* bilayer of α-In2Se3-type In2S3 (fourfold side down) in AbBcA CbBaC stacking, stacking order: bottom → top, anions: uppercase: r2SCAN+rVV10 (remark: not checked against measurements; rough, as the gap is nearly or fully closed; a layer's own planes slip at some shifts, so it may keep its form only by symmetry) valence band edge relative to the vacuum level above the top surface (at 0.25 of the distance from Γ to M) -7.409 eV, share of the VBM partial charge density in layer 1 from the bottom 0.00 %, share of the VBM partial charge density in layer 2 from the bottom 100 %, Γ-point CB edge position vs. top vacuum level -7.298 eV, layer-projected weight of the conduction band minimum (CBM) on layer 1 from the bottom 96 %, layer-projected weight of the conduction band minimum (CBM) on layer 2 from the bottom 4 %
* an antiparallel bilayer of PtS2 in AbC AcB stacking, at +4% biaxial strain, sites lettered from the bottom, anions in capitals: rev-vdW-DF2 (remark: not checked against measurements) valence band edge referenced to the upper vacuum level -5.969 eV, EC − E_vac,top -5.125 eV
* bilayer of WSSe (Se-W-S from the bottom) on MoSSe (S-Mo-Se from the bottom) in AbA CaC stacking, registry given bottom first, anions in caps, strained to a shared lattice constant a: DFT-LDA (remark: not checked against measurements) valence band edge referenced to the upper vacuum level -5.918 eV, EC − E_vac,top -4.574 eV
* an α-In2Se3-type monolayer of Ga2Se3, at -2% biaxial strain, relaxed from a polar start, fourfold metal below and sixfold above: r2SCAN+rVV10 (remark: not checked against measurements) valence band edge relative to the vacuum level above the top surface (at 0.28 of the distance from Γ to M) -6.192 eV, M-point conduction-band minimum (CBM) measured from the upper-surface vacuum level -4.815 eV
* 6-layer stack of InSe in AbbA BccB CaaC AbbA BccB CaaC stacking, stacking order: bottom → top, anions: uppercase: HSE06 on r2SCAN+rVV10 geometries (remark: not checked against measurements) E_VBM(Γ) − E_vac (top side) -5.845 eV, share of the VBM partial charge density in layer 1 from the bottom 7 %, share of the VBM partial charge density in layer 2 from the bottom 18 %, share of the VBM partial charge density in layer 3 from the bottom 26 %, share of the VBM partial charge density in layer 4 from the bottom 26 %, share of the VBM partial charge density in layer 5 from the bottom 17 %
* 3R-stacked bilayer WS2 (AbA BcB), biaxially strained by -2%, stacking written from the bottom layer up, anion sites capitalized: DFT-LDA (remark: not checked against measurements) valence band edge referenced to the upper vacuum level -5.716 eV, EC − E_vac,top -4.250 eV
* bilayer of α-In2Se3 (fourfold side down) in AbBcA BcCaB stacking, stacking order: bottom → top, anions: uppercase: DFT-LDA (remark: not checked against measurements; rough, as the gap is nearly or fully closed; a layer's own planes slip at some shifts, so it may keep its form only by symmetry) valence band edge referenced to the upper vacuum level -6.484 eV, EC − E_vac,top -6.563 eV
* single-layer InSe covered by an antiparallel CdBr2 monolayer in the AbbA BaC arrangement, registry given bottom first, anions in caps, strained to a shared lattice constant a: r2SCAN+rVV10 (remark: not checked against measurements) valence band edge Ev relative to the upper vacuum level (at fractional position 0.26 along the line from Γ to K) -6.183 eV, share of the VBM partial charge density in layer 1 from the bottom 95 %, share of the VBM partial charge density in layer 2 from the bottom 5 %, Γ-point CB edge position vs. top vacuum level -4.181 eV, layer-projected weight of the conduction band minimum (CBM) on layer 1 from the bottom 81 %, layer-projected weight of the conduction band minimum (CBM) on layer 2 from the bottom 19 %
* antiparallel bilayer of WSe2 in AbA CbC stacking, stacking order: bottom → top, anions: uppercase: DFT-LDA (remark: not checked against measurements) valence band edge referenced to the upper vacuum level -5.314 eV, EC − E_vac,top -3.894 eV
* an antiparallel bilayer of BN in Ab Ba stacking, sites lettered from the bottom, anions in capitals: HSE06 on r2SCAN+rVV10 geometries (remark: not checked against measurements) valence band edge Ev relative to the upper vacuum level (at fractional position 0.95 along the line from Γ to K) -6.605 eV, share of the VBM partial charge density in layer 1 from the bottom 50 %, share of the VBM partial charge density in layer 2 from the bottom 50 %
* AbA-BaB-AbA polytype of 3-layer MoS2, stacking order: bottom → top, anions: uppercase: r2SCAN+rVV10 (remark: not checked against measurements) E_VBM(Γ) − E_vac (top side) -5.606 eV, share of the VBM partial charge density in layer 1 from the bottom 21 %, share of the VBM partial charge density in layer 2 from the bottom 58 %, share of the VBM partial charge density in layer 3 from the bottom 21 %, energy of the conduction band bottom at K with the top-side vacuum level set to zero -4.386 eV, layer-projected weight of the conduction band minimum (CBM) on layer 1 from the bottom 0.00 %
* 3R-stacked bilayer MoSe2 (AbA BcB), biaxially strained by +4%, stacking written from the bottom layer up, anion sites capitalized: r2SCAN+rVV10 (remark: not checked against measurements) E_VBM(Γ) − E_vac (top side) -5.197 eV, share of the VBM partial charge density in layer 1 from the bottom 45 %, share of the VBM partial charge density in layer 2 from the bottom 55 %, energy of the conduction band bottom at K with the top-side vacuum level set to zero -4.641 eV, layer-projected weight of the conduction band minimum (CBM) on layer 1 from the bottom 100 %, layer-projected weight of the conduction band minimum (CBM) on layer 2 from the bottom 0.00 %
* 4-layer stack of H-MoTe2 in AbA CaC AbA BaB stacking, stacking order: bottom → top, anions: uppercase: rev-vdW-DF2 with spin-orbit coupling (remark: not checked against measurements) valence band maximum at the K point with respect to the top-surface vacuum level -4.950 eV, share of the VBM partial charge density in layer 1 from the bottom 65 %, share of the VBM partial charge density in layer 2 from the bottom 2 %, share of the VBM partial charge density in layer 3 from the bottom 30 %, share of the VBM partial charge density in layer 4 from the bottom 2 %, CBM at 0.60 of Γ→K vs. vacuum (top surface) -4.161 eV
* AbA-BcB-CaC-stacked MoS2/WS2/MoS2 heterotrilayer (bottom layer first), registry given bottom first, anions in caps, strained to a shared lattice constant a: r2SCAN+rVV10 (remark: not checked against measurements) E_VBM(Γ) − E_vac (top side) -5.532 eV, share of the VBM partial charge density in layer 1 from the bottom 14 %, share of the VBM partial charge density in layer 2 from the bottom 64 %, share of the VBM partial charge density in layer 3 from the bottom 22 %, energy of the conduction band bottom at K with the top-side vacuum level set to zero -4.495 eV, layer-projected weight of the conduction band minimum (CBM) on layer 1 from the bottom 100 %
* bilayer of MoSSe (S-Mo-Se from the bottom) in AbA BaB stacking, stacking order: bottom → top, anions: uppercase: HSE06 on r2SCAN+rVV10 geometries (remark: not checked against measurements) E_VBM(Γ) − E_vac (top side) -4.864 eV, share of the VBM partial charge density in layer 1 from the bottom 83 %, share of the VBM partial charge density in layer 2 from the bottom 17 %, energy of the conduction band bottom at K with the top-side vacuum level set to zero -3.632 eV, layer-projected weight of the conduction band minimum (CBM) on layer 1 from the bottom 0.00 %, layer-projected weight of the conduction band minimum (CBM) on layer 2 from the bottom 100 %
* parallel bilayer of SnS2 on H-MoTe2 in AbA BcA stacking, registry given bottom first, anions in caps, strained to a shared lattice constant a: rev-vdW-DF2 with spin-orbit coupling (remark: not checked against measurements; rough, as the gap is nearly or fully closed) valence band maximum at the K point with respect to the top-surface vacuum level -5.403 eV, share of the VBM partial charge density in layer 1 from the bottom 99 %, share of the VBM partial charge density in layer 2 from the bottom 1 %, M-point conduction-band minimum (CBM) measured from the upper-surface vacuum level -5.257 eV, layer-projected weight of the conduction band minimum (CBM) on layer 1 from the bottom 13 %, layer-projected weight of the conduction band minimum (CBM) on layer 2 from the bottom 87 %
* bilayer of WSSe (S-W-Se from the bottom) in AbA CaC stacking, stacking order: bottom → top, anions: uppercase: r2SCAN+rVV10 (remark: not checked against measurements) E_VBM(Γ) − E_vac (top side) -4.501 eV, share of the VBM partial charge density in layer 1 from the bottom 84 %, share of the VBM partial charge density in layer 2 from the bottom 16 %, energy of the conduction band bottom at K with the top-side vacuum level set to zero -3.465 eV, layer-projected weight of the conduction band minimum (CBM) on layer 1 from the bottom 0.00 %, layer-projected weight of the conduction band minimum (CBM) on layer 2 from the bottom 100 %
* AbC AcB-stacked antiparallel bilayer HfS2, biaxially strained by +4%, stacking written from the bottom layer up, anion sites capitalized: rev-vdW-DF2 (remark: not checked against measurements) valence band edge referenced to the upper vacuum level -6.658 eV, EC − E_vac,top -5.202 eV
* AbC BcA stacking configuration of the parallel PtS2-on-HfS2 bilayer, registry given bottom first, anions in caps, strained to a shared lattice constant a: optB86b-vdW (remark: not checked against measurements) valence band edge referenced to the upper vacuum level -6.375 eV, EC − E_vac,top -5.383 eV
* a 5-layer stack of GaS in AbbA BccB AbbA BccB AbbA stacking, sites lettered from the bottom, anions in capitals: r2SCAN+rVV10 (remark: not checked against measurements) E_VBM(Γ) − E_vac (top side) -5.914 eV, share of the VBM partial charge density in layer 1 from the bottom 8 %, share of the VBM partial charge density in layer 2 from the bottom 25 %, share of the VBM partial charge density in layer 3 from the bottom 34 %, share of the VBM partial charge density in layer 4 from the bottom 25 %, share of the VBM partial charge density in layer 5 from the bottom 8 %
* α-In2Se3-type Ga2S3 bilayer with AcBbA BcCaB stacking and the fourfold-coordinated cations of both layers next to the interface, stacking order: bottom → top, anions: uppercase: DFT-LDA (remark: not checked against measurements) valence band edge referenced to the upper vacuum level -6.926 eV, EC − E_vac,top -5.366 eV
* NbOI2-structured monolayer NbOBr2, -2% in-plane biaxial strain, relaxed starting from a polar phase: r2SCAN+rVV10 (remark: not checked against measurements; it has no polar well) valence band maximum relative to the vacuum above (at 0.58 of the way from X to S) -6.057 eV, energy of the conduction band bottom at Y with the top-side vacuum level set to zero -4.937 eV
* a bilayer of WSSe (S-W-Se from the bottom) on WSe2 in AbA BcB stacking, sites lettered from the bottom, anions in capitals, strained to a common lattice: rev-vdW-DF2 (remark: not checked against measurements) valence band edge referenced to the upper vacuum level -4.702 eV, EC − E_vac,top -3.690 eV
* single-layer WS2 stacked on polar single-layer Al2Se3 with the α-In2Se3 structure, √3×√3 polar layer rotated 30° and strained to the 2×2 WS2 lattice, octahedrally coordinated side toward the overlayer, polarization away from it: r2SCAN+rVV10 (remark: not checked against measurements) valence band maximum relative to the vacuum above (at Γ in the supercell's folded zone) -5.920 eV, share of the VBM partial charge density in layer 1 from the bottom 4 %, share of the VBM partial charge density in layer 2 from the bottom 96 %, conduction band minimum relative to the vacuum above (at M in the supercell's folded zone) -4.854 eV, layer-projected weight of the conduction band minimum (CBM) on layer 1 from the bottom 99 %, layer-projected weight of the conduction band minimum (CBM) on layer 2 from the bottom 1 %